Crystal & Case & Functional & Remark & b(⁹¹Zr) (axial hf coupling, A∥ = a + 2b) [MHz] \\
\hline
zircon-type ZrSiO$_4$ & V$_\text{Si}$ center, charge -1, spin 1/2, about C1 symmetry, nucleus: Zr with 8 O at 2.10 to 2.28 Å, 3.1 Å from the atom with the most spin & DD-PBE0 on HSE06 geometries & the state is in doubt; the isotropic part lacks core polarization & -0.60 \\